Simulation summary

HfF₄(s) [C2/c], etch reaction HfF4(s) + PEt3(g) → HfF4(PEt3)(g) by rev-vdW-DF2//r2SCAN+rVV10 (remark: only r2SCAN+rVV10 has a lab check's verdict) → overall reaction energy, normalised to the number of atoms removed 1.07 eV
wurtzite GaN doped with 8.33% In on the cation sites, (0001) film, in-plane biaxial strain +2%, a single quasi-random Ga₄₄In₄N₄₈ configuration by r2SCAN+rVV10 (remark: not checked against measurements) → longitudinal wave velocity along the c axis at constant electric displacement 7.63 km s⁻¹
amorphous ternary oxide containing indium and zinc in a mole ratio of 1 to 1, In atom (neighbours O at 2.09, 2.17, 2.21 and 2.26 Å; nearest metal Zn at 3.01 Å; 2.01 Å from the defect) with the most spin in its sphere at an O vacancy (charge +1; the missing O was bonded to 2 In and 1 Zn; nearest metals In at 2.0 Å, Zn at 2.1 Å, In at 2.2 Å, In at 3.1 Å and In at 3.3 Å) by HSE06 on r2SCAN geometries (remark: a learned potential made the glass; it may ionize in a larger cell; this form is never the stable one in HSE06) → atomic s spin population ρs in the PAW sphere 0.124 electrons, atomic p spin population (PAW sphere) 0.081 electrons, nd↑ − nd↓ in the atom's PAW sphere 0.004 electrons
amorphous-phase AlOF, reaction Al(NMe2)* + F* + Ga(NMe2)3(g) → Al(NMe2)2* + GaF(NMe2)2(g) at a top Al atom (originally bonded to 4 F and 2 O), 1.39 nm² supercell with the surface rebuilt by RPBE//r2SCAN+rVV10 (remark: not checked against measurements; one site of one small amorphous model) → ΔE of ligand uptake 0.41 eV
pyridine adsorbed on hydroxylated α-Al2O3(0001), with 15.3 bridging OH per nm², associative (non-dissociative) adsorption at 0.73 nm⁻² by r2SCAN+rVV10 → adsorbate charge state from Bader charge analysis (net charge, electron gain negative) 0.03 e, VL shift upon adsorption -0.12 eV
amorphous In-Ga-Zn oxide (In:Ga:Zn = 5:1:6), defect-free, quenched sample 3 by LAK ΔSCF on r2SCAN geometries (remark: such values missed their lab check; a learned potential made the glass) → shift in mean XPS binding energy difference (O 1s − In 3d), referenced to crystalline In₂O₃ -0.05 eV, change in mean [BE(O 1s) − BE(Ga 2p)] vs. crystalline β-Ga₂O₃ -0.45 eV, shift in mean XPS binding energy difference (O 1s − Zn 2p), referenced to crystalline ZnO -0.36 eV
an isolated pair of neutral Zn and Hf atoms, lowest electronic state found, relative to the separate atoms by scalar-relativistic CCSD(T) (remark: not checked against measurements; lacks spin-orbit coupling, which matters here; less sure, as one determinant describes the pair poorly) → E_int at R = 1.8 Å 5.994 eV, E_int at R = 2 Å 2.653 eV, E_int at R = 2.2 Å 0.952 eV
tetragonal (P42/nmc) ZrO2 with Mg on 3.12% of the cation sites and Nb on 6.25% of the cation sites, stress-free, one quasi-random Zr29Nb2MgO64 cell by DFT (LDA) (remark: the same calculation in r2SCAN+rVV10 missed its lab check) → mean static relative permittivity at constant strain 41.4, smallest principal static relative permittivity, strain-clamped 21.6, middle principal static relative permittivity at fixed strain 49.1, ε_max^S (static, largest principal value) 53.5
gas-phase reaction Cu(hfac)(vtms) → Cu(hfac) + SiMe3(vinyl), hfac: hexafluoroacetylacetonato, vtms: vinyltrimethylsilane by r2SCAN-D4//PBE0-D3(BJ) (remark: this method missed its lab check) → bond dissociation enthalpy (BDE) at 298 K 215.2 kJ mol⁻¹
4H-SiC [P63mc], Fe on Si's site, 4H polytype, charge +2, spin 1, on the hexagonal site of Si, about C3v symmetry, nucleus: Si with 4 C at 1.87 to 1.92 Å, 3.11 Å from the atom with the most spin, mean of 9 alike by DD-PBE0 on HSE06 geometries (remark: may be spin-contaminated) → net unpaired spin inside the atomic Voronoi polyhedron 0.012 electrons
bare (111) surface of cubic bixbyite Y₂O₃, O atom (in ClMoO2; bonded to Mo) of reacted MoO2Cl2 (split into ClMoO2 (on O and Y) and Cl (on Y)), surface concentration Γ = 0.52 nm⁻² by HSE06 ΔSCF on r2SCAN+rVV10 geometries (remark: its lab check passed, but had no case like this; other products may be lower) → O 1s XPS binding energy referred to the vacuum level of the surface before adsorption and calibrated to a single measured peak 535.64 eV, EB(O 1s) − EB(substrate O 1s) 1.89 eV
N-for-O substitution in amorphous In-Ga oxide with 1 In to every 5 Ga, at the oxygen site bound to gallium at 1.87 and 1.89 Å and to indium at 2.13 Å before defect formation by DFT-r2SCAN (remark: a learned potential made the glass; not checked against measurements, and a related check on crystals missed; one site in one model) → reaction energy ΔE for V_O (charge 0) + ½N₂ → filled site (charge -1) with EF at the conduction band minimum (negative if favourable) -0.69 eV